Calculated properties

- amorphous In-Ga-Zn oxide (In:Ga:Zn = 5:1:3), O atom (bonded to 1 In and 3 Zn; 3.67 Å from the defect) at an O vacancy (charge 0; the missing O was bonded to 2 In, 1 Ga and 1 Zn; nearest metals Ga at 1.8 Å, In at 2.1 Å, In at 2.1 Å, Zn at 2.5 Å and Ga at 3.5 Å): r2SCAN (remark: not checked against measurements; a learned potential made the glass; with the core hole its sign may differ) O 1s XPS binding energy shift (initial-state approximation) referenced to the mean of all O sites in the defect-free film 0.26 eV, O 1s BE shift (initial state only, same atom, defective minus pristine) 0.16 eV
- perovskite modification of SrZrO₃, (001) film, 0% biaxial epitaxial strain, Pnma, a_pc ≤ b_pc: LDA (remark: not checked against measurements) a 4.055 Å, b-axis lattice constant 4.055 Å, lattice parameter c 4.058 Å, unit-cell volume per formula unit (V/Z) 66.73 Å³, average M–X–M angle between connected octahedra 154.2 °, largest cell-angle deviation Δθ_max from 90° 0.6 °
- rutile tin dioxide [No. 136], Al dopant on a Sn site, charge 0, spin 1/2, about C2v symmetry, nucleus: Sn with 6 O at 2.06 to 2.09 Å, 4.14 Å from the atom with the most spin, mean of 4 alike: HSE06 (remark: the isotropic part lacks core polarization) principal ¹¹⁹Sn hyperfine coupling constant of smallest magnitude 10.9 MHz, A(¹¹⁹Sn) principal value (middle in magnitude) 11.8 MHz, largest-magnitude principal value of the ¹¹⁹Sn hyperfine tensor 12.3 MHz
- protonolysis reaction ScCl₃(g) + CH₃OH(g) → Sc(CH₃O)Cl₂(g) + HCl(g): ωB97X-D3(BJ) r(Sc–O) for the bond formed in the first product 1.82 Å, Mayer bond order (MBO) of the newly formed Sc–O bond in the first product 1.03, Hirshfeld charge q(Sc) in the first product 0.74 e, length of the newly formed H–Cl bond in the second product 1.28 Å, Mayer bond order of the new H-Cl bond in the second product 0.99
- hydroxylated m-ZrO₂(1̄11) slab carrying 4.5 bridging OH per nm², bis(dimethylamino)dimethylsilane adsorbed, 1.33 nm² surface unit cell: r2SCAN+rVV10 (remark: includes a rearrangement of the surface) shortest N–Zr distance between the molecule and the surface (N in the molecule, Zr in the surface) 2.59 Å, largest relative Si–N bond length change (elongation) in the adsorbed molecule 4 %, net charge of the adsorbed molecule by Bader charge analysis 0.07 e
- gaseous WO(NMe2)⁺, singlet, cation of: (dimethylamido)oxotungsten: ωB97X-D3(BJ) (remark: a ground state's spin is unsure) energy of zero-point vibrations 2.336 eV
- bromellite (beryllium oxide), Li dopant on a Be site: DD-RSH-CAM nearest-neighbour Li–O distance, charge state +1 1.72 Å, off-center distance of the Li dopant, charge state +1 0.18 Å, nearest-neighbour Li–O distance, charge state 0 1.76 Å, off-center distance of the Li dopant, charge state 0 0.15 Å, nearest-neighbour Li–O distance, charge state -1 1.81 Å, off-center distance of the Li dopant, charge state -1 0.01 Å
- Cl substituting for Co at the Σ9 (221)[1-10] symmetric tilt grain boundary in fluorite CoSi2, one solute atom per 1.27 nm²: RPBE (remark: not checked against measurements) min E_seg vs. substitutional solute in bulk CoSi₂ (E_seg < 0: segregation favored) -0.21 eV
- bare hexagonal La2O3(0001), surface O atom (bonded to 6 La; 2.0 Å below the adsorbate-free surface's top heavy atom) beside the adsorbed product of the step MoO2Cl2 → MoO2Cl* + Cl*, coverage 0.83 per nm²: HSE06 ΔSCF on r2SCAN+rVV10 geometries (remark: its lab check passed, but had no case like this; the product may have lower forms; a little less sure, as it converged slowly) O 1s core ionization energy (relative to the vacuum level of the surface with no adsorbate, calibrated using one experimental peak) 532.73 eV
- diamond cubic Si [Fd-3m], interstitial Co, in its lowest form at each charge: HSE06 (remark: the spin is unsure) triply degenerate eigenvalue of the elastic dipole tensor (q = 0, > 0 for dilatation of the crystal) 3.6 eV
- amorphous Al₂O₃ with 7.2×10¹⁴ OH/cm², MoO2Cl2 adsorbed on a full inhibitor layer of 1-octanethiol (bound by OctSH + OH* → C8H17S* + H2O; 4.5 per nm²), 1.11 nm² surface unit cell: rev-vdW-DF2//r2SCAN+rVV10 (remark: not checked against measurements; one patch of a glass that a learned potential made; the slab has a lower form) molecular adsorption energy, E(surface + molecule) − E(surface) − E(molecule) -0.32 eV
- SiMe3(OMe) adsorbed on Ru(0001), with a quarter layer of O in hcp hollows (2×2), coverage 0.99 × 10¹⁴ cm⁻², molecular state: r2SCAN+rVV10 (remark: not checked against measurements) adsorption energy E_ads (negative = exothermic) -0.97 eV